1. ZrAl3-type Pd3In (I4/mmm), +0.5% uniaxial strain along [001]: PET-OMat-S (machine-learned potential) energy relative to the unstrained cell 0.074 meV/atom, uniaxial stress, positive in tension 0.306 GPa
2. Zn4Ga2N (I4_1/amd), with the lattice vectors of Mg4Ga2N: PBEsol density of states within about 0.4 eV of the Fermi level 0.277 states/eV per atom
3. Fe2P2O7 (P2_1/c): r2SCAN0 largest spin moment on one atom 3.739 μB
4. Pt3Ni (P4/mmm): MS-B86bl energy of formation -0.10 eV/atom